When a complex of the H interstitial and the H interstitial in 2H-WS2 (2H polytype, at the measured lattice, charge 0, atom: W with 6 S at 2.38 to 2.41 Å, 4.7 Å from the defect) is calculated with r²SCAN ΔSCF (remark: such values missed their lab check, which had only other elements), the change in tungsten 4f binding energy from its perfect-crystal value is -0.03 eV, the initial-state contribution to the W 4f core-level shift relative to the perfect crystal is -0.03 eV and the final-state term of the W 4f CLS (referenced to the defect-free bulk) is 0.00 eV.